Li<sub>2</sub>PbThBr<sub>8</sub> (P-1, triclinic); r2SCAN+rVV10; number of electrons in occupied 6s states per Pb atom 2.0; centroid of the occupied Pb 6s PDOS (E<sub>VBM</sub> = 0) -6.36 eV; number of electrons in occupied 6p states per Pb atom 1.3; number of electrons in occupied 6d states per Th atom 2.1; number of electrons in occupied 5f states per Th atom 0.6; centroid of the occupied Th 5f PDOS (E<sub>VBM</sub> = 0) -1.35 eV